Calculated properties

When Ag1 Ba2 O6 Te1 (I4/m, #87) is calculated with HSE06, the calculated Eg is 1.5 eV.